ZrTi2N3 (space group #139) by optB86b-vdW → density of states within about 0.4 eV of the Fermi energy 0.416 states/eV per atom